Simulation summary

According to LAK, cubic O$_3$SrZr in Pm$\bar{3}$m (keeping the SrTiO$_3$ lattice) (remark: without LO-TO splitting) has a highest Γ-point phonon frequency of 789 1/cm.
According to PET-OMAD-S (machine-learned potential), a sheet of TaSnTe4 (+3% biaxial strain in its plane) (remark: without LO-TO splitting) has a highest Γ-point phonon frequency of 172 1/cm.
According to MACE-MPA-0+D3(BJ) (machine-learned potential), orthorhombic ordered Mo$_{0.75}$W$_{0.25}$S$_2$ in Imm2 (+1.5% strain along the [001] axis, no transverse cell relaxation) has an E$_{strain}$ of 3.489 meV atom⁻¹ and an applied uniaxial stress (σ > 0 for tension) of 4.115 GPa.
At the PET-OMAD-S+D3(BJ) (machine-learned potential) level, monoclinic ordered Sc$_{0.375}$In$_{0.25}$Al$_{0.375}$N in Cm (Cm-type order, 67% pairs of dissimilar atoms) shows a K$_0$ of 180 GPa.
According to DFT (PBE), rhombohedral HgPbS$_2$ in R3m (remark: doubtful) has a calculated bandgap of 0.68 eV.
According to MACE-MPA-0 (machine-learned potential), rhombohedral GaTaC$_{2}$ in R3m (on the lattice of GaVC2) has a lowest Γ-point phonon frequency excluding acoustic modes (imaginary reported as negative) of 47.83 1/cm.
According to DFT (PBE), delta-NW in P$\bar{6}$m2 has a ΔE$_f$ of -0.07 eV/atom. Measurements on NW (P-6m2) find a formation enthalpy of -24.5 kJ/mol (δ, WC-type, 298 K).
At the DFT (PBEsol) level, tetragonal Ga$_3$NSb$_2$ in I$\bar{4}$m2 shows a volume of 21.7 Å3/atom.